Al4Mo2Y in I4/mmm, #139; r2SCAN; mean atoms-in-molecules (AIM) basin volume for Y: 15.3 Å³; mean atoms-in-molecules (AIM) basin volume for Mo: 21.8 Å³; mean atoms-in-molecules (AIM) basin volume for Al: 15.4 Å³
ScPdAl in P-62m; r2SCAN; mean atoms-in-molecules (AIM) basin volume for Sc: 11.1 Å³; mean atoms-in-molecules (AIM) basin volume for Pd: 28.2 Å³; mean atoms-in-molecules (AIM) basin volume for Al: 13.1 Å³
Zn2EuP2 in P-3m1, #164; r2SCAN; mean atoms-in-molecules (AIM) basin volume for Eu: 19.3 Å³; mean atoms-in-molecules (AIM) basin volume for Zn: 14.1 Å³; mean atoms-in-molecules (AIM) basin volume for P: 25.4 Å³
KTlBeF6 in P21/m; r2SCAN; mean atoms-in-molecules (AIM) basin volume for K: 18.2 Å³; mean atoms-in-molecules (AIM) basin volume for Tl: 13.6 Å³; mean atoms-in-molecules (AIM) basin volume for Be: 1.3 Å³; mean atoms-in-molecules (AIM) basin volume for F: 13.6 Å³
Cu2SbSe3 in C2/m, #12; r2SCAN+rVV10; mean atoms-in-molecules (AIM) basin volume for Cu: 13.6 Å³; mean atoms-in-molecules (AIM) basin volume for Sb: 22.4 Å³; mean atoms-in-molecules (AIM) basin volume for Se: 29.3 Å³
plutonyl sulfate (PuO2(SO4)) in P21/c, #14; r2SCAN+U; mean atoms-in-molecules (AIM) basin volume for Pu: 14.8 Å³; mean atoms-in-molecules (AIM) basin volume for S: 3.5 Å³; mean atoms-in-molecules (AIM) basin volume for O: 16.3 Å³
AuHf4C2As in P-6m2, #187; r2SCAN; mean atoms-in-molecules (AIM) basin volume for Hf: 12.7 Å³; mean atoms-in-molecules (AIM) basin volume for Au: 26.4 Å³; mean atoms-in-molecules (AIM) basin volume for C: 14.6 Å³; mean atoms-in-molecules (AIM) basin volume for As: 22.3 Å³
NbTiCrO6 in P42nm, #102; r2SCAN+U; mean atoms-in-molecules (AIM) basin volume for Cr: 7.7 Å³; mean atoms-in-molecules (AIM) basin volume for Ti: 6.8 Å³; mean atoms-in-molecules (AIM) basin volume for Nb: 8.8 Å³; mean atoms-in-molecules (AIM) basin volume for O: 12.2 Å³
In4MgLa5 in P4/mmm, #123; r2SCAN; mean atoms-in-molecules (AIM) basin volume for La: 27.5 Å³; mean atoms-in-molecules (AIM) basin volume for Mg: 29.1 Å³; mean atoms-in-molecules (AIM) basin volume for In: 36.4 Å³
Zr5TaRu4 in P4/mmm; r2SCAN; mean atoms-in-molecules (AIM) basin volume for Zr: 13.6 Å³; mean atoms-in-molecules (AIM) basin volume for Ta: 23.9 Å³; mean atoms-in-molecules (AIM) basin volume for Ru: 21.8 Å³
Ga2PtPdCa in P4/nmm, #129; r2SCAN; mean atoms-in-molecules (AIM) basin volume for Ca: 13.7 Å³; mean atoms-in-molecules (AIM) basin volume for Pd: 21.6 Å³; mean atoms-in-molecules (AIM) basin volume for Pt: 27.5 Å³; mean atoms-in-molecules (AIM) basin volume for Ga: 15.4 Å³
Ir4WV3 in Cmmm, #65; r2SCAN; mean atoms-in-molecules (AIM) basin volume for V: 9.0 Å³; mean atoms-in-molecules (AIM) basin volume for W: 13.6 Å³; mean atoms-in-molecules (AIM) basin volume for Ir: 17.8 Å³
Tc2VTi in Fm-3m, #225; r2SCAN; mean atoms-in-molecules (AIM) basin volume for Ti: 9.1 Å³; mean atoms-in-molecules (AIM) basin volume for V: 10.1 Å³; mean atoms-in-molecules (AIM) basin volume for Tc: 18.7 Å³
BeRb4Sb2 in R-3m, #166; r2SCAN+rVV10; mean atoms-in-molecules (AIM) basin volume for Rb: 34.3 Å³; mean atoms-in-molecules (AIM) basin volume for Be: 6.5 Å³; mean atoms-in-molecules (AIM) basin volume for Sb: 74.6 Å³
ZnAg3Cl6 in Cmc21, #36; r2SCAN; mean atoms-in-molecules (AIM) basin volume for Ag: 19.5 Å³; mean atoms-in-molecules (AIM) basin volume for Zn: 12.8 Å³; mean atoms-in-molecules (AIM) basin volume for Cl: 27.1 Å³
InAuNiY in F-43m, #216; r2SCAN; mean atoms-in-molecules (AIM) basin volume for Y: 14.3 Å³; mean atoms-in-molecules (AIM) basin volume for Ni: 17.9 Å³; mean atoms-in-molecules (AIM) basin volume for Au: 24.4 Å³; mean atoms-in-molecules (AIM) basin volume for In: 19.6 Å³
Ba4MgTa10O30 in Imm2; r2SCAN; mean atoms-in-molecules (AIM) basin volume for Ba: 22.8 Å³; mean atoms-in-molecules (AIM) basin volume for Mg: 5.2 Å³; mean atoms-in-molecules (AIM) basin volume for Ta: 9.0 Å³; mean atoms-in-molecules (AIM) basin volume for O: 13.9 Å³
CuHfGe in I4/mmm, #139; r2SCAN; mean atoms-in-molecules (AIM) basin volume for Hf: 14.7 Å³; mean atoms-in-molecules (AIM) basin volume for Cu: 13.0 Å³; mean atoms-in-molecules (AIM) basin volume for Ge: 20.0 Å³
C16H12F3NO4S in P-1, #2; r2SCAN+rVV10; mean atoms-in-molecules (AIM) basin volume for C: 9.6 Å³; mean atoms-in-molecules (AIM) basin volume for H: 6.4 Å³; mean atoms-in-molecules (AIM) basin volume for O: 16.4 Å³; mean atoms-in-molecules (AIM) basin volume for N: 11.5 Å³; mean atoms-in-molecules (AIM) basin volume for S: 6.0 Å³; mean atoms-in-molecules (AIM) basin volume for F: 15.1 Å³
TaV5Mo2 in I4/mmm; r2SCAN; mean atoms-in-molecules (AIM) basin volume for Ta: 17.9 Å³; mean atoms-in-molecules (AIM) basin volume for V: 12.0 Å³; mean atoms-in-molecules (AIM) basin volume for Mo: 19.0 Å³
In4IrRh3 in P4/mmm, #123; r2SCAN; mean atoms-in-molecules (AIM) basin volume for Rh: 17.9 Å³; mean atoms-in-molecules (AIM) basin volume for Ir: 20.1 Å³; mean atoms-in-molecules (AIM) basin volume for In: 14.6 Å³
Pt7La2 in R-3m, #166; r2SCAN; mean atoms-in-molecules (AIM) basin volume for La: 19.9 Å³; mean atoms-in-molecules (AIM) basin volume for Pt: 18.9 Å³
In3Y6O in Cmc21, #36; r2SCAN; mean atoms-in-molecules (AIM) basin volume for Y: 22.1 Å³; mean atoms-in-molecules (AIM) basin volume for In: 42.1 Å³; mean atoms-in-molecules (AIM) basin volume for O: 14.6 Å³
Bi2Ni4Ti3Sb2 in I-42m, #121; r2SCAN; mean atoms-in-molecules (AIM) basin volume for Ti: 11.1 Å³; mean atoms-in-molecules (AIM) basin volume for Ni: 16.3 Å³; mean atoms-in-molecules (AIM) basin volume for Bi: 29.1 Å³; mean atoms-in-molecules (AIM) basin volume for Sb: 25.8 Å³